Computed values

Calculations on BaSc4Ir3Cu (P4/nmm) with r2SCAN meta-GGA yield a ρ of 8.41 g/cm³, a decomposition energy ΔEd (compound minus competing phases) of 42 meV per atom, an E_coh per atom of 5.61 eV per atom and a density of states at the Fermi energy of 0.54 per eV per atom.
Calculations on NaCa11Mg32Rh16 (P4mm, No. 99) with r2SCAN meta-GGA yield a ρ of 4.05 g/cm³, a decomposition energy ΔEd (compound minus competing phases) of 41 meV per atom, an E_coh per atom of 3.11 eV per atom and a density of states at the Fermi energy of 0.41 per eV per atom.
Calculations on Dy2O2(CN2) (P-3m1, No. 164) with r2SCAN meta-GGA yield a ρ of 6.80 g/cm³ and a decomposition energy ΔEd (compound minus competing phases) of -73 meV per atom.
With r2SCAN meta-GGA, we obtain for Sc2Hf5Nb3C10 (C2/m, No. 12) a ρ of 9.50 g/cm³, a decomposition energy ΔEd (compound minus competing phases) of 2 meV per atom, an E_coh per atom of 7.68 eV per atom and a density of states at the Fermi energy of 0.15 per eV per atom.
Calculations on CsSc3Zr2N6 (P-3m1, No. 164) with r2SCAN meta-GGA yield a ρ of 5.49 g/cm³, a decomposition energy ΔEd (compound minus competing phases) of 30 meV per atom and an E_coh per atom of 6.18 eV per atom.
Calculations on La4Y26HgN30 (I4/mmm) with r2SCAN meta-GGA yield a ρ of 6.12 g/cm³, a decomposition energy ΔEd (compound minus competing phases) of 24 meV per atom, an E_coh per atom of 6.22 eV per atom and a density of states at the Fermi energy of 0.05 per eV per atom.
With r²SCAN+rVV10, we obtain for Sc2Ge3Br12 (P-3, No. 147) a ρ of 4.14 g/cm³, a decomposition energy ΔEd (compound minus competing phases) of 33 meV per atom and an E_coh per atom of 3.44 eV per atom.
With r2SCAN meta-GGA, we obtain for YGeO (P4/nmm, No. 129) a ρ of 5.31 g/cm³, a decomposition energy ΔEd (compound minus competing phases) of 52 meV per atom, an E_coh per atom of 5.94 eV per atom and a density of states at the Fermi energy of 0.19 per eV per atom.